DFT results

Formula; Symmetry; Theory; Remark; Computed band gap [eV]
Zr4Sn3HfN2; No. 69; HSE; -; 0.00
Pb2Ni2BaO7; No. 139; HSE; "not the ground state; doubtful"; 0.77